Hf2ZrTiO8 in Cmm2, +1.2% biaxial strain in the (001) plane
functional: hybrid DFT (HSE06)
calculated VBM–CBM gap: 4.28 eV

Y4ZnGa3 in P4/mmm
functional: DFT (r2SCAN)
density of states within about 0.2 eV of the Fermi energy: 0.466 states/eV per atom

hcp Au in P63/mmc
functional: HSE12s
density of states within about 0.2 eV of the Fermi energy: 0.257 states/eV per atom
Fermi-surface average of v$_{F}$: 14.62 10⁵ m/s

PtAu$_{5}$ in Cmmm
functional: hybrid DFT (HSE06)
average volume per atom: 17.1 Å³/atom

Ga2Se2Te in I41md, +3% biaxial strain in the (100) plane
functional: DFT (PBEsol)
lowest zone-center optical phonon frequency (negative if imaginary): 33.35 1/cm
ε$_{∞}$ (isotropic average): 7.013
n$_{avg}$ (long-wavelength limit, mean over directions): 2.648

ZrNiCuSi$_{2}$ in I$\bar{4}$m2
functional: SevenNet-0 (machine-learned potential)
average volume per atom: 14.2 Å³/atom

OsOI$_{2}$ in Immm
functional: DFT-LDA
remark: doubtful: it includes the strain energy of another functional's geometry
E$_{f}$: -0.69 eV/atom

SiO2 in I-42d
functional: GAM
max. Γ phonon freq. (computed cell): 1114 1/cm

K$_{2}$PbF$_{2}$Cl$_{2}$ in I4/mmm
functional: r2SCAN+rVV10+SOC
orientationally averaged effective hole mass (harmonic average): 0.559 m_e

SrTaP$_{2}$O$_{8}$ in C2/m
functional: DFT (PBEsol)
remark: without LO-TO splitting
ω$_{max}$(Γ): 1174 1/cm

AgAlTe$_{2}$ (silver aluminum telluride) in P$\bar{4}$m2
functional: M06-2X
calculated E$_{g}$ (direct): 3.626 eV
lab value: AgAlTe2 (chalcopyrite, I-42d): band gap = 2.2 eV

Pb$_{2}$Ge$_{3}$ in R3m
functional: DFT-LDA
density of states within about 0.2 eV of the Fermi energy: 0.173 states/eV per atom